Within r2SCAN, VC (vanadium(IV) carbide) in #225 (in tension along [100], other stresses relaxed) is found to have a length of the most stretched V–C bond at 0% tensile strain of 2.072 angstrom, a length of the most stretched V–C bond at 1% tensile strain of 2.093 angstrom and a length of the most stretched V–C bond at 2.5% tensile strain of 2.124 angstrom.